monoclinic U2V2O11 (space group P2_1/c)
functional: DFT-r2SCAN
shear modulus G: 21 GPa
Young's modulus E: 55 GPa

rhombohedral Tm3YS6 (space group R3)
functional: DFT-r2SCAN
shear modulus G: 32 GPa
Young's modulus E: 84 GPa

monoclinic Cs2Ta2Te3S3 (space group C2)
functional: r2SCAN+rVV10
shear modulus G: 11 GPa
Young's modulus E: 27 GPa

trigonal PbAl2S3 (space group P-3m1)
functional: DFT-r2SCAN
shear modulus G: 14 GPa
Young's modulus E: 35 GPa

trigonal CrSe2 (space group P-3m1)
functional: DFT-r2SCAN
shear modulus G: 19 GPa
Young's modulus E: 50 GPa

SiTe2 (space group P21/c)
functional: r2SCAN+rVV10
shear modulus G: 9 GPa
Young's modulus E: 22 GPa

cubic MgSnN2 (space group Fd-3m)
functional: r2SCAN+rVV10
shear modulus G: 135 GPa
Young's modulus E: 325 GPa

orthorhombic Cr3B2 (space group Cmmm)
functional: DFT-r2SCAN
shear modulus G: 201 GPa
Young's modulus E: 458 GPa

monoclinic Sr5Nb2O10 (space group C2)
functional: r2SCAN+rVV10
shear modulus G: 51 GPa
Young's modulus E: 132 GPa

Ba3Ge4 (space group P-4m2)
functional: r2SCAN+rVV10
shear modulus G: 18 GPa
Young's modulus E: 45 GPa

orthorhombic Ba2EuZn2 (space group Cmcm)
functional: DFT-r2SCAN
shear modulus G: 10 GPa
Young's modulus E: 24 GPa

monoclinic Co2Ge3 (space group C2/c)
functional: DFT-r2SCAN
shear modulus G: 66 GPa
Young's modulus E: 169 GPa